{"compound": "Rh7Ir", "space_group": "No. 225", "method": "BLYP", "electronic density of states near the Fermi level (within about 0.2 eV) [states/eV per atom]": 1.545}
{"compound": "A15 SnNb3", "space_group": "No. 223", "system": "+3% biaxial strain in (001), no Poisson relaxation", "method": "LAK", "electronic density of states near the Fermi level (within about 0.2 eV) [states/eV per atom]": 1.169}
{"compound": "Pt7Cu", "space_group": "Fm-3m", "system": "+1% biaxial strain in the (001) plane", "method": "PBEsol", "electronic density of states near the Fermi level (within about 0.2 eV) [states/eV per atom]": 1.203, "E_strain [meV/atom]": 2.264, "⟨σ_∥⟩ (tension positive) [GPa]": 2.893}
{"compound": "AlLi2", "space_group": "No. 63", "system": "same cell size and shape as Ti2Al", "method": "HSE06", "remark": "doubtful: a control may not isolate what it is meant to, or may not be quite as described", "electronic density of states near the Fermi level (within about 0.2 eV) [states/eV per atom]": 0.279}
{"compound": "Sn2S3Te", "space_group": "P3m1", "system": "+3% uniaxial strain along [1-100], other dimensions held", "method": "SCAN", "electronic density of states near the Fermi level (within about 0.2 eV) [states/eV per atom]": 0.230}
{"compound": "ordered W1.5Mo1.5Pt", "space_group": "No. 115", "system": "+2.4% (001) biaxial strain", "method": "LDA+SOC", "electronic density of states near the Fermi level (within about 0.2 eV) [states/eV per atom]": 0.900}
{"compound": "PtAuAs2", "space_group": "P-3m1", "method": "LDA", "electronic density of states near the Fermi level (within about 0.2 eV) [states/eV per atom]": 0.450, "Fermi velocity averaged over the Fermi surface [10⁵ m/s]": 6.084}
{"compound": "In3AuAl3Ge2", "space_group": "P-62m", "system": "-2.4% biaxial strain in the (10-10) plane", "method": "MS1", "electronic density of states near the Fermi level (within about 0.2 eV) [states/eV per atom]": 0.337}
{"compound": "SnAlPd", "space_group": "No. 99", "system": "pressure: 4 GPa", "method": "r²SCAN", "electronic density of states near the Fermi level (within about 0.2 eV) [states/eV per atom]": 0.343}
{"compound": "Au3V", "space_group": "No. 139", "method": "PBEsol", "remark": "not the ground state", "electronic density of states near the Fermi level (within about 0.2 eV) [states/eV per atom]": 1.094, "Fermi velocity averaged over the Fermi surface [10⁵ m/s]": 2.147, "near-E_F spin polarization [%]": 56.07, "modulus of rigidity (Hill average) [GPa]": 45.70, "Young's modulus (Voigt–Reuss–Hill average) [GPa]": 125.6, "stiffness matrix element C11 [GPa]": 208.7}
{"compound": "Pt2Co2GeSi3", "space_group": "Pm", "system": "+5.4% shear strain between [001] and [010]", "method": "PBEsol+SOC", "electronic density of states near the Fermi level (within about 0.2 eV) [states/eV per atom]": 0.254}
{"compound": "CoGe2", "space_group": "No. 136", "system": "+3% biaxial strain in (001), no Poisson relaxation", "method": "r²SCAN", "electronic density of states near the Fermi level (within about 0.2 eV) [states/eV per atom]": 0.503, "E_strain [meV/atom]": 25.03, "⟨σ_∥⟩ (tension positive) [GPa]": 7.522}
{"compound": "TmAgS2", "space_group": "No. 166", "system": "same cell size and shape as KTmS2", "method": "PBEsol+SOC", "electronic density of states near the Fermi level (within about 0.2 eV) [states/eV per atom]": 2.118, "largest single-site spin moment (m_max) [μ_B]": 1.415, "largest orbital moment magnitude on any atom [μ_B]": 2.490}
{"compound": "Al6IrLa", "space_group": "No. 123", "method": "r²SCAN-L", "electronic density of states near the Fermi level (within about 0.2 eV) [states/eV per atom]": 0.339}
{"compound": "TaHfSeTe3", "space_group": "No. 6", "method": "PBEsol", "electronic density of states near the Fermi level (within about 0.2 eV) [states/eV per atom]": 0.470}
{"compound": "HgSnBi2", "space_group": "Fm-3m", "method": "revTPSS", "remark": "doubtful", "electronic density of states near the Fermi level (within about 0.2 eV) [states/eV per atom]": 0.654, "Fermi velocity averaged over the Fermi surface [10⁵ m/s]": 8.267}
{"compound": "φ-AgIn2", "space_group": "I4/mcm", "system": "+0.5% uniaxial strain along [110]", "method": "HSEsol", "electronic density of states near the Fermi level (within about 0.2 eV) [states/eV per atom]": 0.304}
{"compound": "AgRuW2", "space_group": "No. 25", "system": "pressure: 4 GPa", "method": "r²SCAN", "electronic density of states near the Fermi level (within about 0.2 eV) [states/eV per atom]": 0.702, "Fermi velocity averaged over the Fermi surface [10⁵ m/s]": 4.111}
{"compound": "InTi2N", "space_group": "No. 160", "system": "-3% (11-20) biaxial strain", "method": "PBEsol", "electronic density of states near the Fermi level (within about 0.2 eV) [states/eV per atom]": 0.536, "Fermi velocity averaged over the Fermi surface [10⁵ m/s]": 2.785, "E_strain [meV/atom]": 25.71, "⟨σ_∥⟩ (tension positive) [GPa]": -10.04}
{"compound": "Ir8Ge", "space_group": "No. 139", "method": "r²SCAN", "electronic density of states near the Fermi level (within about 0.2 eV) [states/eV per atom]": 1.163}
{"compound": "Co2V2Se3S3", "space_group": "Pm", "method": "vdW-DF3-opt2", "electronic density of states near the Fermi level (within about 0.2 eV) [states/eV per atom]": 0.585}
{"compound": "CoMn2Ge", "space_group": "No. 123", "system": "+1.5% (001) biaxial strain", "method": "PBEsol+SOC", "electronic density of states near the Fermi level (within about 0.2 eV) [states/eV per atom]": 0.825, "largest single-site spin moment (m_max) [μ_B]": 2.231, "largest orbital moment magnitude on any atom [μ_B]": 0.056}
{"compound": "AgIr2LiO6", "space_group": "No. 146", "system": "+2% strain applied along the [11-20] axis", "method": "BEEF-vdW", "electronic density of states near the Fermi level (within about 0.2 eV) [states/eV per atom]": 0.667}
{"compound": "ordered SnS0.2Te0.8", "space_group": "No. 44", "system": "same cell size and shape as Ge5STe4", "method": "r²SCAN", "electronic density of states near the Fermi level (within about 0.2 eV) [states/eV per atom]": 0.156}